At the PBEsol level, Ru (ruthenium) (#225) (biaxial tension, ε_xx = ε_yy, σ_zz = 0, z ⊥ (110)) (remark: past the first instability in r2SCAN) shows an average biaxial true stress at 16% equibiaxial strain of 46.4 GPa. At the r²SCAN level, WC (tungsten carbide) (#187) (WC prototype, isotropic in-plane tensile strain in (0001), out-of-plane dimension relaxed) (remark: past the first instability in r2SCAN) shows an average biaxial true stress at 16% equibiaxial strain of 71.3 GPa, an average biaxial true stress at 18% equibiaxial strain of 72.6 GPa, an average biaxial true stress at 20% equibiaxial strain of 72.5 GPa and an average biaxial true stress at 22% equibiaxial strain of 69.4 GPa. At the r²SCAN level, RuSi (Pm-3m) (in biaxial tension in (111), equal strains in the plane, free along its normal) (remark: past the first instability in r2SCAN) shows an average biaxial true stress at 6% equibiaxial strain of 19.2 GPa, an average biaxial true stress at 8% equibiaxial strain of 24.4 GPa, an average biaxial true stress at 10% equibiaxial strain of 28.5 GPa, an average biaxial true stress at 12% equibiaxial strain of 31.6 GPa, an average biaxial true stress at 14% equibiaxial strain of 33.8 GPa and an average biaxial true stress at 16% equibiaxial strain of 35.2 GPa.